compound & symmetry & case & functional & remark & result \\
\hline
LiMgPtP & F-43m & - & GGA-PBEsol & - & average volume per atom 14.1 Å^3/atom \\
VCo3Al2 & P4/mmm & +2.4% axial strain along [001] at fixed cross-section & HISS & doubtful & strain energy Es 1.462 meV per atom; uniaxial stress σ (positive in tension) 2.477 GPa \\
YAlO3 & P3m1 & (0001) biaxial strain, ε∥ = -3%, ε⊥ = 0 & GAM & - & strain energy Es 26.53 meV per atom; average of the two in-plane principal stresses (tension taken as positive) -10.94 GPa \\
BaCaAu4Si4 & Cmmm & - & r²SCAN & - & density of states N(E) averaged over approximately EF ± 0.4 eV 0.324 states/eV per atom; ω_max(Γ) of the simulation cell 390.2 1/cm; CaAu2Si2–BaAu2Si2 mixing energy (I4/mmm endmembers as reference) 15.45 meV per atom \\